{"formula": "HfSnO3", "sg": "R3m", "xc": "DFT (r2SCAN)", "harmonic mean of the directional hole effective masses [m0]": 0.895}